low-density amorphous InGaZnO4 (5.53 g/cm³), O atom (bonded to 1 Ga and 3 Zn; 3.13 Å from the defect) at interstitial H (charge -1; as a hydroxyl; nearest metals Ga at 2.2 Å, Zn at 2.4 Å, In at 2.7 Å, Ga at 2.8 Å and Zn at 2.9 Å)
functional: DFT (r2SCAN)
remark: such values missed their lab check; a learned potential made the glass; metals trap two of the electrons, and in HSE06 such forms are almost never as stable as charge +1; includes a lasting rearrangement of the glass; the sign means little, as η is near 1
quadrupole coupling C_Q of ¹⁷O: -2.69 MHz
field-gradient asymmetry η: 0.96

gaseous ClF5, name: chlorine pentafluoride
functional: ωB97X-D3(BJ)
Hirshfeld charge on the Cl atom: 0.64 e
least positive Hirshfeld charge on one F atom: -0.15 e
most positive Hirshfeld charge on one F atom: -0.05 e

2×1-reconstructed clean Si(001), reaction C2H2(g) → C2H2* (addition to dangling bonds; one C atom bonds to each site) at neighbouring atoms of two dimers in one row (bare Ge and bare Ge), 2.36 nm² cell
functional: RPBE//r²SCAN+rVV10
remark: r2SCAN+rVV10 missed its lab check on barriers; a state with two lone dangling bonds may have a lower, spin-polarized form
activation barrier (from the adsorbed state): 0.20 eV
transition-state energy (relative to the separated reactants): 0.14 eV
reverse barrier: 1.23 eV

ordered Ge0.25Si0.75 in P-4m2, silver in an interstitial position, an ordered alloy
functional: r²SCAN with HSE06 band edges
remark: a lower state may be missing; this method missed its lab check
highest stable charge: 1 e
lowest stable charge: 0.00 e

pristine Mo(110), MoCl5 adsorbed on a full inhibitor layer of butylamine (bound by BuNH2 → C4H10N* + ½ H2; 5.9 per nm²), less one molecule per cell,, 1.54 nm² cell
functional: rev-vdW-DF2//r²SCAN+rVV10
remark: not checked against measurements; it binds more strongly between the inhibitors; the adsorbed precursor is ionized, so this holds only at about one per cell
molecular adsorption energy (negative if bound): -1.58 eV

gaseous Ga(NEtMe)3, name: tris(ethylmethylamido)gallium
functional: PBE0-D3(BJ)//ωB97X-D3(BJ)
remark: not checked against measurements
adiabatic ionization energy: 6.97 eV
adiabatic electron affinity: 0.15 eV
anion vertical detachment energy: 1.15 eV

AlCl3 adsorbed on α-cristobalite SiO2(101) with 4.9 NH2 per nm², coverage 0.61 per nm², intact
functional: ωB97M-V//r²SCAN+rVV10
remark: not checked against measurements; the surface is metastable, as it has a lower form
adsorption energy (against half a free Al2Cl6 molecule): -1.62 eV

Ru in P63/mmc, in tension along [2-1-10], other stresses relaxed
functional: DFT (r2SCAN)
volume change (at 1% tensile strain): 0.5 %
volume change (at 2.5% tensile strain): 1.3 %
volume change (at 5% tensile strain): 2.6 %
volume change (at 7.5% tensile strain): 3.8 %
volume change (at 10% tensile strain): 4.8 %
volume change (at 12.5% tensile strain): 5.5 %

EI fragmentation of gaseous Se(CF3) to Se⁺ (Se(CF3) + e⁻ → Se⁺ + CF3 + 2e⁻)
functional: ωB97M-V//ωB97X-D3(BJ)
remark: not checked against measurements
thermochemical threshold energy at 0 K: 12.39 eV

YScO3 with the perovskite structure, stress-free, space group Pnma
functional: DFT (PBEsol)
remark: not checked against measurements
lowest zone-center optical phonon (20-atom cell, no LO-TO splitting): 92 cm-1
highest zone-center optical phonon (20-atom cell, no LO-TO splitting): 658 cm-1

isolated neutral Li–Rh atom pair, lowest electronic state found, relative to the separate atoms
functional: scalar-relativistic ωB97M-V
remark: not checked against measurements
interaction energy (0.35 Å apart): 807.6 eV
interaction energy (0.4 Å apart): 565.8 eV
interaction energy (0.45 Å apart): 404.4 eV
interaction energy (0.5 Å apart): 295.1 eV
interaction energy (0.6 Å apart): 166.1 eV
interaction energy (0.7 Å apart): 98.27 eV

CaPdIn in Pnma, r2SCAN structure, axes b < a < c
functional: r²SCAN + spin-orbit coupling + Boltzmann transport with a constant mean free path
remark: not checked against measurements
transverse orbital magnetoresistance Δρ/ρ (averaged over three axes, with field times mean free path at 100 T nm): 4.6 %
transverse orbital magnetoresistance Δρ/ρ (averaged over three axes, with field times mean free path at 1000 T nm): 88 %
longitudinal orbital magnetoresistance Δρ/ρ (averaged over three axes, with field times mean free path at 100 T nm): 1.6 %
longitudinal orbital magnetoresistance Δρ/ρ (averaged over three axes, with field times mean free path at 1000 T nm): 22 %

hydroxylated anatase TiO2(001), with 4.7 terminal OH per nm², after adsorbing 1.6 HCl per nm², 1.28 nm² cell
functional: r²SCAN+rVV10
mean Bader charge (added H bonded to 1 O): 0.62 e
mean H-O bond length (added H bonded to 1 O): 0.974 Å

GaN(0001), with OH on three in four of the top Ga atoms and H2O on the rest, after adsorbing 1.0 HCl per nm², 1.05 nm² cell
functional: rev-vdW-DF2//r²SCAN+rVV10
remark: the polar slab has an unscreened field; the starting surface has a lower form
shift of the vacuum level from the unmodified surface (against the potential deep in the slab): 0.38 eV

Si in Fd-3m, Sb on Si's site at the perfect 60° dislocation, Burgers vector 1/2⟨110⟩, line along ⟨110⟩, glide plane (111), core structure: glide set, with a 5/7 ring and its core atoms paired along the line, one defect per 15.4 Å of line
functional: HSE06 on r²SCAN geometries
remark: the same calculation in r2SCAN missed its lab check
binding energy to the dislocation (positive if they attract, charge +1): 0.47 eV

N on O's site in amorphous In-Ga-Zn oxide (In:Ga:Zn = 5:1:6), at an O site originally bonded to Ga at 1.82 Å, In at 2.15 Å, In at 2.16 Å, Fermi level at the conduction band minimum, against ½N2 and ½O2
functional: DD-PBE0
remark: a learned potential made the glass; not checked against measurements, and a related check on crystals missed; one site in one model; may include the glass's own relaxation
formation energy (charge +1): 4.89 eV
formation energy (charge -1): 3.91 eV